We ran DFT-HSE06 on Co 2p3/2 in fluorite-type cobalt disilicide and found that its core-electron binding energy (CEBE) measured from the Fermi level is 776.42 eV.